Relaxed structures from a DFT study of Au on Si's site next to S on Si's site in Si (Fd-3m)

They can include metastable forms, forms that only their symmetry keeps from distorting, and reference structures, such as a clean host or a free molecule. Many lattices were held, and may come from another functional. Learned potentials proposed many of the starting structures, and made any amorphous part.

A supercell with the defect (1 Au, 1 S and 214 Si atoms, net moment 1 μB), relaxed in HSE06:
216
Lattice="16.3327 0 0 0 0 16.3327 0 -16.3327 0" pbc="T T T"
Si 6.148 -15.688 0.641
Si 11.533 -4.74 0.64
Si 0.69 -15.655 0.681
Si 11.598 -15.623 0.707
Si 3.418 -12.946 0.678
Si 8.849 -12.919 0.68
Si 14.293 -12.927 0.685
Si 0.669 -10.219 0.682
Si 6.123 -10.202 0.68
Si 11.566 -10.198 0.681
Si 3.381 -7.508 0.677
Si 8.827 -7.459 0.676
Si 14.275 -7.471 0.677
Si 0.687 -4.766 0.68
Si 3.427 -2.061 0.677
Si 14.301 -2.04 0.68
Si 6.062 -4.82 0.771
S 8.988 -1.9 0.817
Si 4.789 -14.32 2.037
Si 10.215 -14.267 2.047
Si 15.661 -14.29 2.039
Si 2.048 -11.578 2.039
Si 7.485 -11.562 2.04
Si 12.931 -11.559 2.039
Si 4.759 -8.847 2.045
Si 10.194 -8.83 2.027
Si 15.642 -8.84 2.04
Si 2.04 -6.129 2.045
Si 12.9 -6.099 2.037
Si 15.659 -3.404 2.04
Si 2.057 -0.693 2.028
Si 12.954 -0.673 2.047
Si 7.438 -6.158 2.07
Si 4.726 -3.449 2.074
Si 10.24 -3.371 2.085
Si 7.518 -0.649 2.086
Si 3.408 -15.662 3.395
Si 8.879 -15.625 3.432
Si 14.305 -15.643 3.41
Si 0.686 -12.931 3.403
Si 6.128 -12.933 3.395
Si 11.578 -12.916 3.41
Si 3.402 -10.213 3.401
Si 8.845 -10.2 3.399
Si 14.29 -10.203 3.403
Si 0.675 -7.486 3.401
Si 6.122 -7.519 3.439
Si 11.559 -7.479 3.395
Si 3.367 -4.766 3.441
Si 8.802 -4.753 3.382
Si 14.288 -4.76 3.395
Si 6.134 -2.085 3.382
Si 0.688 -2.043 3.4
Si 11.595 -2.01 3.432
Si 10.206 -6.103 4.744
Si 4.785 -0.681 4.744
Si 2.048 -14.296 4.761
Si 7.48 -14.281 4.772
Si 12.936 -14.284 4.765
Si 4.762 -11.576 4.76
Si 10.208 -11.559 4.76
Si 15.654 -11.567 4.763
Si 7.48 -8.869 4.785
Si 2.039 -8.85 4.76
Si 12.925 -8.84 4.76
Si 4.754 -6.134 4.77
Si 15.645 -6.126 4.76
Si 2.018 -3.407 4.786
Si 7.484 -3.404 4.782
Si 12.94 -3.408 4.773
Si 10.217 -0.671 4.791
Si 15.662 -0.68 4.761
Si 0.686 -15.653 6.125
Si 6.126 -15.653 6.126
Si 11.582 -15.639 6.137
Si 3.404 -12.934 6.124
Si 8.852 -12.923 6.124
Si 14.295 -12.926 6.128
Si 0.681 -10.208 6.126
Si 6.122 -10.225 6.134
Si 11.568 -10.202 6.124
Si 3.396 -7.492 6.129
Si 8.842 -7.478 6.114
Si 14.287 -7.484 6.124
Si 0.663 -4.766 6.134
Si 6.116 -4.773 6.13
Si 11.567 -4.762 6.125
Si 3.41 -2.046 6.114
Si 8.848 -2.04 6.135
Si 14.298 -2.036 6.124
Si 4.764 -14.292 7.487
Si 10.211 -14.282 7.487
Si 15.656 -14.291 7.487
Si 2.043 -11.571 7.486
Si 7.485 -11.574 7.486
Si 12.93 -11.565 7.487
Si 4.76 -8.856 7.485
Si 10.207 -8.84 7.481
Si 15.65 -8.846 7.485
Si 2.033 -6.129 7.484
Si 7.485 -6.127 7.486
Si 12.929 -6.125 7.486
Si 4.761 -3.403 7.486
Si 10.211 -3.403 7.49
Si 15.647 -3.403 7.486
Si 2.049 -0.681 7.482
Si 7.486 -0.677 7.49
Si 12.939 -0.677 7.487
Si 3.404 -15.655 8.847
Si 8.85 -15.644 8.843
Si 0.683 -12.931 8.849
Si 6.125 -12.924 8.842
Si 8.846 -10.213 8.842
Si 14.291 -10.206 8.849
Si 6.121 -7.494 8.841
Si 11.566 -7.484 8.847
Si 3.395 -4.768 8.841
Si 8.846 -4.765 8.847
Si 14.297 -4.764 8.841
Si 0.675 -2.042 8.843
Si 6.124 -2.043 8.847
Si 11.577 -2.039 8.842
Si 14.296 -15.651 8.852
Si 11.571 -12.925 8.853
Si 3.401 -10.211 8.85
Si 0.677 -7.488 8.851
Si 2.043 -14.293 10.209
Si 7.487 -14.276 10.194
Si 12.932 -14.29 10.212
Si 4.763 -11.57 10.211
Si 10.208 -11.57 10.217
Si 15.653 -11.568 10.208
Si 7.484 -8.856 10.198
Si 2.041 -8.848 10.211
Si 12.928 -8.845 10.208
Si 4.76 -6.129 10.198
Si 10.207 -6.124 10.208
Si 15.65 -6.125 10.21
Si 2.033 -3.404 10.199
Si 7.484 -3.405 10.205
Si 12.946 -3.401 10.192
Si 4.764 -0.681 10.209
Si 10.211 -0.678 10.196
Si 15.651 -0.68 10.217
Si 6.13 -15.629 11.543
Si 11.595 -4.759 11.54
Si 0.686 -15.655 11.574
Si 11.566 -15.655 11.57
Si 3.403 -12.933 11.571
Si 8.845 -12.939 11.582
Si 14.293 -12.928 11.571
Si 0.68 -10.209 11.571
Si 6.122 -10.206 11.571
Si 11.567 -10.203 11.573
Si 3.402 -7.486 11.571
Si 8.838 -7.494 11.556
Si 14.288 -7.486 11.571
Si 0.682 -4.766 11.571
Si 6.118 -4.772 11.557
Si 3.395 -2.05 11.557
Si 8.854 -2.035 11.55
Si 14.282 -2.043 11.581
Si 4.766 -14.297 12.928
Si 15.656 -14.291 12.929
Si 2.043 -11.57 12.93
Si 7.486 -11.566 12.932
Si 12.93 -11.566 12.929
Si 4.768 -8.839 12.938
Si 10.203 -8.838 12.93
Si 15.651 -8.847 12.93
Si 2.048 -6.121 12.938
Si 7.488 -6.126 12.912
Si 12.924 -6.123 12.927
Si 4.762 -3.403 12.912
Si 10.223 -3.414 12.881
Si 15.655 -3.402 12.932
Si 2.05 -0.685 12.93
Si 7.474 -0.67 12.885
Si 10.212 -14.309 12.95
Si 12.912 -0.676 12.95
Si 8.845 -4.727 14.201
Si 6.16 -2.048 14.206
Si 3.417 -15.665 14.297
Si 8.814 -15.676 14.301
Si 14.295 -15.652 14.293
Si 0.683 -12.932 14.293
Si 6.121 -12.928 14.287
Si 11.568 -12.926 14.293
Si 3.4 -10.207 14.292
Si 8.843 -10.2 14.292
Si 14.289 -10.206 14.292
Si 0.681 -7.488 14.292
Si 6.12 -7.465 14.299
Si 11.557 -7.472 14.297
Si 3.422 -4.77 14.299
Si 14.293 -4.768 14.286
Si 11.545 -2.075 14.301
Si 0.689 -2.045 14.292
Si 2.049 -14.297 15.648
Si 12.941 -14.28 15.645
Si 7.48 -8.836 15.649
Si 12.924 -8.839 15.648
Si 10.156 -6.089 15.612
Au 7.36 -3.535 15.618
Si 2.052 -3.409 15.65
Si 4.799 -0.734 15.615
Si 15.661 -0.68 15.65
Si 7.489 -14.28 15.651
Si 4.765 -11.567 15.652
Si 10.208 -11.56 15.65
Si 15.647 -11.573 15.651
Si 2.024 -8.864 15.657
Si 4.749 -6.139 15.69
Si 15.653 -6.124 15.653
Si 12.942 -3.399 15.65
Si 10.247 -0.642 15.682
